Calculated properties

Crystal & Symmetry & System & Functional & Result \\
\hline
zirconium vanadium oxide (ZrV10O16) & No. 21 & - & r2SCAN+U & total magnetic moment per atom 0.00 μB/atom \\
zinc tantalum nitride (ZnTa2N4) & No. 62 & - & DFT (r2SCAN) & mean atomic volume 11.6 Å3/atom \\
silver titanium niobium oxide (AgTiNbO5) & No. 2 & - & DFT (r2SCAN) & enthalpy of formation -2.55 eV per atom \\
aluminum carbide (Al7C) & No. 166 & - & DFT (r2SCAN) & enthalpy of formation 0.07 eV per atom \\
LiAl(SeO4)2 & P-4 & (001) surface & DFT (r2SCAN) & ionization potential 7.65 eV \\
K4LiSn2N3 & P41212 & - & DFT (r2SCAN) & mean atomic volume 29.3 Å3/atom \\
WGaSi & P4/nmm & - & DFT (r2SCAN) & mean atomic volume 15.3 Å3/atom \\
lanthanum titanium nitride (La2TiN3) & No. 71 & - & DFT (r2SCAN) & maximum atomic magnetic moment μ_max 0.21 Bohr magnetons; magnetization 0.00 T; ferromagnetic stabilization energy relative to the lowest competing magnetic order -20 meV per magnetic atom \\